First-principles data

1. magnesium metasilicate (MgSiO3) (#155): HSE06 hybrid DFT calculated band gap 7.2 eV; vs measured: MgSiO3 (enstatite, Pbca): band gap = 8.8 eV (300 K, normal-incidence specular reflectance)
2. rocksalt lead monoselenide, +1% biaxial strain in the (110) plane: rev-vdW-DF2 energy relative to the unstrained cell 1.605 meV/atom, mean in-plane stress, positive in tension 0.912 GPa
3. Ag2HgGeTe4 (I-4): HSE06 hybrid DFT formation energy -0.2 eV/atom
4. SrIr2O6 (#162): SevenNet-0 (machine-learned potential) elastic constant C44 33.37 GPa, Poisson's ratio (Hill average) 0.362, longitudinal speed of sound in a polycrystal 3.984 km/s, transverse speed of sound in a polycrystal 1.852 km/s, elastic Debye temperature 255.9 K